Calculated properties

Formula	Case	Functional	Remark	Core-level Br 3d5/2 binding energy (from the Fermi level, calibrated to one measured line) [eV]
pristine C54 TiSi2(001)	Br atom (in Br2Si; bonded to Si, and to Ti of the surface; one of 2 alike) of reacted SiBr4 (split into Br2Si (on Si and Ti) and 2 × Br (on Ti)), surface coverage 0.64 nm⁻²	r2SCAN ΔSCF on r2SCAN+rVV10 geometries	its lab check passed, but had no case like this; the thin slab distorts; the surface is metastable, as it has a lower form; other products may be lower	69.52
clean Cu(100)	Br atom (bonded to 4 Cu of the surface) of reacted HBr (split into Br (on Cu) and H (on Cu)), surface coverage 0.99 nm⁻²	r2SCAN ΔSCF on r2SCAN+rVV10 geometries	other products may be lower	69.16